Calculated properties

With r2SCAN, we obtain for a neutral Ta-on-Nb antisite (site 1 of 5) in monoclinic TaNb$_{7}$AsP$_{7}$ (space group P2, No. 3) (32-atom supercell) a density of states within about 0.4 eV of the Fermi level of 0.219 states/eV per atom.
Calculations on hexagonal Ti$_{6}$Al$_{3}$C$_{2}$N (space group P6$_{3}$22, No. 182) with PBEsol yield a density of states within about 0.4 eV of the Fermi level of 0.401 states/eV per atom and an energy of mixing from Ti2AlN and Ti2AlC in the P63/mmc structure of -11.77 meV/atom.
Calculations on tetragonal Ca$_{2}$ZnNAs (space group P4/mmm, No. 123) with BEEF-vdW yield a density of states within about 0.4 eV of the Fermi level of 0.112 states/eV per atom.
With rev-vdW-DF2, we obtain for hexagonal Mo$_{4}$Ni$_{3}$ (space group P6/mmm, No. 191) a density of states within about 0.4 eV of the Fermi level of 1.156 states/eV per atom.